Simulation summary

| compound | symmetry | theory | volume per atom [Å³ per atom] |
|---|---|---|---|
| Nb1 P1 | I41md | PET-OMAD-S (machine-learned potential) | 15.6 |